First-principles data

* SrLaCuO4 (Cmmm), -2.4% biaxial strain in the (001) plane, other dimensions held: PBEsol (remark: doubtful) average in-plane stress (tensile positive) -9.228 GPa